{"formula": "BeZn3Se4", "sg": "Pm", "xc": "DSH", "calculated band gap [eV]": 3.5}
{"formula": "Sr2AgIn3", "sg": "Cm", "xc": "DFT-PBEsol", "energy of formation [eV per atom]": -0.5}